Calculated properties

1. MgPbSe2 [R-3m, #166]: PET-MAD-S 1.6 (machine-learned potential) ΔHf -1.0 eV atom⁻¹
2. ZrWN [P4/nmm, #129]: GGA-PBE (remark: doubtful: it includes the strain energy of another functional's geometry) ΔHf -0.2 eV atom⁻¹
3. Ti2CGe MAX phase [P63/mmc, #194]: AM05 ΔHf -0.9 eV atom⁻¹
4. Ni3Cu3Sn2 [P-6m2, #187]: GGA-PBE ΔHf 0.0 eV atom⁻¹
5. AlB3N4 [P-43m, #215]: rev-vdW-DF2 ΔHf -1.1 eV atom⁻¹
6. cadmium(II) selenide [P63/mmc, #194]: r²SCAN ΔHf -0.6 eV atom⁻¹; vs experiment: CdSe (hexagonal, P63mc): formation enthalpy = -136 kJ/mol
7. epsilon-titanium dihydride: DFT-LDA (remark: doubtful: it includes the strain energy of another functional's geometry) ΔHf -0.8 eV atom⁻¹; vs experiment: formation enthalpy = -144.3 kJ/mol (298.15 K)
8. ZrTiNb2N4 [I-4m2, #119]: PET-MAD-S 1.6 (machine-learned potential) ΔHf -1.5 eV atom⁻¹
9. RuAgRh2 [P3m1]: vdW-DF2 ΔHf 0.2 eV atom⁻¹
10. TaRu2Al [P4/mmm]: DFT-LDA ΔHf -0.7 eV atom⁻¹
11. Ti3HfCN3 [P4mm, #99]: r²SCAN (remark: doubtful: it includes the strain energy of another functional's geometry) ΔHf -1.8 eV atom⁻¹
12. Hf2Ge [I4/mcm]: MACE-MPA-0 (machine-learned potential) ΔHf -0.7 eV atom⁻¹